First-principles data

[HSE06 hybrid DFT] SrZn2(10-11) (P6/mmm, hexagonal), 14.2 Å film: theoretical band-gap energy = 0.00 eV
[DFT-LDA] tetragonal WO3 (P4/ncc, tetragonal), substitutional bismuth on the tungsten site (Bi_W), 1 in 8 (remark: doubtful: it includes the strain energy of another functional's geometry): ΔE_sub = 9.04 eV
[rMS-RPBEl] BaPt4In (F-43m, cubic), neutral missing indium atom (v_In), 24-atom cell: DOS near E_F (about ±0.4 eV) = 0.438 states/eV per atom
[TASK] ZrSnSe4 (P21/m), sheet, 2 layers: valence band maximum below the vacuum level = 6.31 eV
[HISS+SOC] AuSnInSe3 (Cmcm), (010) surface, 13.9 Å film: theoretical direct gap E_g,dir = 1.895 eV
[GGA-PBEsol] LaScP (I4/mmm), (100) surface, 8.3 Å film: vacuum work function = 2.97 eV
[GGA-PBEsol] Ti2Nb(001) (I4/mmm, tetragonal), 8.7 Å film: DOS near E_F (about ±0.2 eV) = 1.802 states/eV per atom
[HSE06 hybrid DFT] Ba4SnP (P4/mmm, tetragonal): DOS near E_F (about ±0.2 eV) = 0.512 states/eV per atom